First-principles data

| Formula | Case | Theory | Remark | Isotropic hf interaction constant a of ⁶⁹Ga [MHz] | Dipolar hyperfine coupling T(⁶⁹Ga) (A∥ = A$_{iso}$ + 2T) [MHz] |
|---|---|---|---|---|---|
| GaN | Mg-Zn pair (Mg$_{\mathrm{Ga}}$–Zn$_{\mathrm{Ga}}$), charge -1, spin 1/2, about C1 symmetry, nucleus: Ga with 4 N at 1.92 to 1.96 Å, 3.64 Å from the atom with the most spin | PBEsol on HSE06 geometries | the isotropic part lacks core polarization | -22.5 | 0.67 |